We ran r2SCAN meta-GGA on Os migration by the vacancy mechanism in Ag (space group Fm-3m) (on Ag's site, paired with a vacancy of Ag) and found that its net atomic charge of Os from Bader analysis, lowest-energy state is -0.21 e, its Os magnetic moment in the lowest-energy configuration is 0.42 Bohr magnetons, its relaxation volume Ω_rel of the lowest-energy state is -10.0 Å^3 and its closest Os-Ag contact in the lowest-energy structure is 2.86 Å.

When B on Mg's site next to Li on Mg's site in MgO (space group Fm-3m) (charge -1, spin 1/2, about Cs symmetry, nucleus: B with 3 O at 1.51 to 1.58 Å, 1 Li at 2.50 Å and 2 Mg at 2.51 Å, part of the defect and with the most spin) is calculated with HSE06 hybrid DFT (remark: in a test radical the isotropic part was over 25% off the all-electron value), the ¹¹B Fermi contact term A_iso is 629 MHz and the ¹¹B anisotropic hyperfine constant b (A∥ = a + 2b) is 37.8 MHz.

When the ligand transfer F* + HBr → Br* + HF, which hands Br to a top Hf atom (originally bonded to 6 F) on HfF₄(100) slab (1.52 nm² cell) is calculated with transition-state theory on r²SCAN+rVV10 (remark: this method missed its lab check on barriers; a lower path may exist; the products lie above the transition state), the log10 of the pseudo-first-order rate constant in s⁻¹ per free site, from the gas at 1 Torr and 150 °C is 3.2, the log10 of the pseudo-first-order rate constant in s⁻¹ per free site, from the gas at 1 Torr and 250 °C is 3.0, the log10 of the pseudo-first-order rate constant in s⁻¹ per free site, from the gas at 1 Torr and 350 °C is 2.9, the log10 of the rate constant (s⁻¹) from the adsorbed state at 150 °C is 6.1, the log10 of the rate constant (s⁻¹) from the adsorbed state at 250 °C is 7.4 and the log10 of the rate constant (s⁻¹) from the adsorbed state at 350 °C is 8.2.

We ran r²SCAN+rVV10 on a surface O atom (bonded to H and Si, and to Co of the adsorbate; donating an H bond to O; 0.1 Å below the adsorbate-free surface's top heavy atom) beside the adsorbed product of the step O-Co(C5H5)* + H2S → O-Co(SH)* + CpH (earlier: CoCp2 binds at O-H and loses Cp as CpH) on hydroxylated α-cristobalite SiO₂(101) (single silanols, 4.9 OH/nm²) (coverage 0.61 per nm²) (remark: the product may have lower forms) and found that its r(O-H) is 0.97 Å, its r(O-Si) is 1.66 Å, its bond length between surface O and adsorbate Co is 2.08 Å and its H···O distance as donor D in D–H···O is 2.20 Å.

We ran r2SCAN meta-GGA on a V_C center in β-CSi (net spin 1 μB at charge +1 and 0 μB at charge 0) (remark: such barriers missed their lab check, and real ones can be far lower) and found that its electron capture barrier E_b (classical, CCD, initial charge state q = +1) is 0.07 eV, its Marcus barrier for electron capture in charge state +1 is 0.07 eV and its Marcus hole-capture barrier, q = 0 is 0.35 eV.

We ran HSE06 hybrid DFT on Se at the site of a nitrogen dangling bond with three Ga neighbours, near the interface of an Al₂SiO₅ on GaN(0001) stack (1.2 Å into the GaN from interface 2, the N face, (000-1), of GaN against Al2SiO5) (remark: one site in one model; shallow levels aren't counted; includes a wider rearrangement of the stack; the carrier is trapped on other atoms nearby) and found that its lowest-energy charge state with the Fermi level at the GaN valence band edge is 1 e and its q(E_F = E_CBM), GaN is 0.00 e.

We ran DFT (PBEsol) on Cu substituting for Si at the coincidence interface of Si-terminated CoSi2(111) with Ru(0001) (one solute atom per 0.86 nm², matched at 7:13 surface cells, rotated by 5.2°, Ru strained by 2% and 2%) (remark: not checked against measurements; an idealized interface, with no sites tried inside the Ru) and found that its lowest segregation energy, referenced to a substitutional site in bulk CoSi₂ (negative values favour segregation) is -0.43 eV.

When La-substituted polar orthorhombic ZrO₂ with La on 6.25% of cation sites and 1.56% of the O sites vacant to compensate it ((001) film at 0% biaxial strain, one quasi-random Zr30La2O63 cell, uniform polarization reversal through the tetragonal structure) is calculated with r²SCAN+rVV10 (remark: this method missed its lab check; real films switch at far lower fields), the ideal coercive field from the steepest point of the switching energy profile, forward is 7.0 MV/cm and the intrinsic coercive field for backward switching, from the steepest slope of the energy path is 2.6 MV/cm.

We ran r²SCAN-D4/SMD//B3LYP-D4 on the breaking of the Mo-O bond in a cluster model of MoO₃, MoO₂(OH)-OMoO₂OH, on reaction with OH⁻ in the aqueous phase (2 further explicit waters, etchant at 1 mol/L, hydrolysis) (remark: this method missed its lab check; the change with temperature is unreliable; the metal has fewer neighbors than in many solids, so may react far more easily than its film; the metal may hold too few waters; ωB97M-V's barriers on metals are below measured ones; forms with a further bridge, which can be much lower, were left out) and found that its log10 of the Eyring rate constant per bond (s⁻¹) at 80 °C and 1 M etchant is 7.8.

We ran ωB97X-D3(BJ) on gaseous LaCl3(CO) (name: carbonyltrichlorolanthanum) and found that its E_ZPE is 0.260 eV, its min. harmonic vib. freq. is 26 1/cm and its maximum harmonic wavenumber ν̃_max is 2313 1/cm.

We ran r²SCAN+rVV10 on Mg/1H-WSe₂ free-standing monolayer with a four-Se vacancy cluster made of two adjacent empty columns (one Mg atom) (at its deepest site) and found that its d_⊥ from the sheet mid-plane is 1.98 Å, its Q_B(Mg) is 1.54 e, its m_Hirshfeld(Mg) is 0.00 Bohr magnetons, its total spin moment M_tot is 0.0 Bohr magnetons, its nearest-neighbour Mg–Se distance is 2.59 Å and its nearest-neighbour Mg–W distance is 2.73 Å.

We ran harmonic transition-state theory on RPBE//rev-vdW-DF2 on SiH₃Cl(a) → SiH₃(a) + Cl(a) on Si-terminated NbSi₂(101̄2) predosed to a coverage of 5.2 I atoms/nm² (1.53 nm² cell) (remark: the saddle has no imaginary mode on a rigid slab; the surface itself rearranges; the layer rearranges into a higher form than its reference, and a lower one may exist; the reactant is unbound in this method, so this means little) and found that its 200 °C forward rate constant, log10(k/s⁻¹) is 5.1, its 300 °C forward rate constant, log10(k/s⁻¹) is 6.1 and its 400 °C forward rate constant, log10(k/s⁻¹) is 6.8.